Computed values

H–Si(100)(2×1) with one Si–H bond per dimer atom, surface Si atom (bonded to 3 Si, and to Si of the adsorbate; 0.1 Å above the adsorbate-free surface's top heavy atom) beside the adsorbed product of the step Si-H* + SiMe3(NMe2) → Si-SiMe3* + HNMe2, coverage 0.85 per nm² by HSE06 ΔSCF on r2SCAN+rVV10 geometries (remark: its lab check passed, but had no case like this; the product may have lower forms) → EB(Si 2p3/2) (adsorbate-free surface E_vac = 0, calibrated to one experimental line) 103.87 eV, binding energy offset of the silicon 2p3/2 photoemission peak from the substrate's own peak -0.04 eV